First-principles data

According to transition-state theory on r2SCAN+rVV10, the reaction C6H13S* + H2O → HexSH + OH* at a full inhibitor layer of hexanethiol (bound by HexSH → C6H13S* + ½ H2; 6.1 per nm²) on clean Cu(111) (cell footprint 1.48 nm², gas pressure set to 10 Pa) (remark: this method missed its lab check on layers' densities and losses; a higher saddle may lie on the way) has a log10 of the reverse rate constant in s⁻¹ at 250 °C of 12.8 and a log10 of the reaction probability per surface collision at 250 °C of -15.3.
According to r2SCAN-D4//ωB97X-D3(BJ), the gas-phase dissociative electron attachment e⁻ + Al(CH2tBu)Cl2 → Al(CH2tBu)Cl⁻ + Cl (remark: not checked against measurements) has a thermochemical threshold at 0 K of 3.62 eV.